First-principles data

At the r²SCAN level, an In atom (bonded to 5 O; 3.88 Å from the defect) at an O vacancy holding one H (charge +1; as H on metal; the missing O was bonded to 3 Ga and 1 Zn; nearest metals Ga at 2.1 Å, Zn at 2.2 Å, Ga at 2.4 Å, Ga at 2.5 Å and Ga at 3.1 Å) in amorphous InGaZnO4 with a low mass density of 5.53 g cm⁻³ (remark: such values missed their lab check, which had only other elements; a learned potential made the glass; the structure isn't a minimum in HSE06) shows a quadrupole coupling C_Q of ¹¹⁵In of 71 MHz and a field-gradient asymmetry η of 0.56.